First-principles data

Crystal & Case & Functional & Remark & Result \\
\hline
SnSe2 monolayer on a polar single-layer CuInP2Se6 substrate & √3×√3 on 1×1 cells, rotated by 30°, the polar layer strained to fit, as the polar layer's dipole switches from away from SnSe2 to toward it & HSE06 on r²SCAN+rVV10 geometries & not checked against measurements & change in the valence band discontinuity ΔE_v (SnSe2 minus polar layer) -0.325 eV; Δ[E_CBM(SnSe2) − E_CBM(polar layer)] -0.261 eV; relative electrostatic potential shift ΔV_avg (SnSe2 atomic-site average minus polar-layer atomic-site average) 0.334 V \\
SnS2/Ga2S3 heterobilayer with polar α-In2Se3-type Ga2S3 & 1×1 on 1×1 supercell, polar layer strained to match, on reversing its polarization from pointing away from SnS2 to pointing toward it & rev-vdW-DF2 with spin-orbit coupling & not checked against measurements & change in the valence band discontinuity ΔE_v (SnS2 minus polar layer) -1.313 eV; Δ[E_CBM(SnS2) − E_CBM(polar layer)] -1.504 eV; relative electrostatic potential shift ΔV_avg (SnS2 atomic-site average minus polar-layer atomic-site average) 1.274 V \\
PtS2/Ga2S3 heterobilayer with polar α-In2Se3-type Ga2S3 & 1×1 on 1×1 supercell, polar layer strained to match, on reversing its polarization from pointing away from PtS2 to pointing toward it & rev-vdW-DF2 with spin-orbit coupling & not checked against measurements & change in the valence band discontinuity ΔE_v (PtS2 minus polar layer) -1.402 eV; Δ[E_CBM(PtS2) − E_CBM(polar layer)] -1.343 eV; relative electrostatic potential shift ΔV_avg (PtS2 atomic-site average minus polar-layer atomic-site average) 1.357 V \\
BN/Al2Se3 heterobilayer with polar α-In2Se3-type Al2Se3 & √7×√7 on √3×√3 cells, rotated by 11°, the polar layer strained to fit, as the polar layer's dipole switches from away from BN to toward it & HSE06 on r²SCAN+rVV10 geometries & not checked against measurements & change in the valence band discontinuity ΔE_v (BN minus polar layer) -1.892 eV; relative electrostatic potential shift ΔV_avg (BN atomic-site average minus polar-layer atomic-site average) 1.878 V \\